Simulation summary

According to PET-OMat-S (machine-learned potential), a Ge substitutional on Ga in gallium sulfide (Ga2S3) (I41md) (sublattice concentration 1/16) has a substitutional energy of 1.38 eV.

According to GGA-PBEsol, a neutral Ir vacancy defect (site 3 of 3) in lanthanum iridium tin germanide (La2Ir4Sn3Ge) (P-4m2) (30-atom simulation cell) has a density of states within about 0.4 eV of the Fermi energy of 0.562 states/eV per atom.

At the rVV10 level, lanthanum indium telluride (La5InTe4) (I4/m) shows a density of states within about 0.4 eV of the Fermi energy of 0.586 states/eV per atom.

According to GGA-PBEsol, the (100) surface of YbNi2Ge2 (I4/mmm) (4.0 Å film) has a surface energy of 1.43 J/m2.

According to HSE, a Cl substitutional on S (site 2 of 2) in calcium yttrium sulfide (Ca2Y3S6) (C2/m) (sublattice concentration 1/18) has a density of states within about 0.4 eV of the Fermi energy of 0.262 states/eV per atom.

According to mBEEF, PdAu2Zn6 intermetallic (C2/m) has a calculated energy gap of 0.00 eV.

At the r2SCAN+rVV10 level, a (11-20) slab of CrRh3 intermetallic (P-6m2) (4.0 Å slab) shows a vacuum work function of 4.47 eV.

At the PET-OMat-S (machine-learned potential) level, a (0001) slab of hexagonal Sm2O3 (P-3m1) (5.8 Å slab) shows a surface energy of 0.77 J/m2.

At the HISS level, a (0 1 0) slab of rubidium bismuth bromide (RbBi2Br7) (P-1) (9.1 Å slab) shows a calculated energy gap of 4.06 eV.

At the r²SCAN level, a (1 0 1) slab of Sc6C2Bi3 (I4/mmm) (13.0 Å slab) shows a mean nearest-neighbour (NN) spacing of 2.404 angstrom, a distance between the top and bottom atomic planes of the slab of 12.20 angstrom and a shortest interatomic contact of 2.059 angstrom.

At the rigid-ion Morse (force field) level, rutile TiO2 shows a VRH shear modulus G of 131.6 GPa, a Young's modulus E in the Hill approximation of 330.9 GPa, a C11 of 348.0 GPa, a C12 of 160.3 GPa, a C13 of 144.8 GPa and a C33 of 456.6 GPa. In the lab, it shows a shear modulus of 108.1 GPa (rutile), a Young's modulus of 283 GPa (rutile, ceramic), a C11 of 273 GPa (rutile, single crystal, 293 K), a C12 of 176.6 GPa (rutile), a C13 of 149 GPa (rutile, single crystal, 293 K) and a C33 of 481.9 GPa (rutile).

According to SevenNet-l3i5 (machine-learned potential), Ca substituting for Ta in C15 TaV2 (Fd-3m) (1 in 8) has a substitutional energy of 3.12 eV.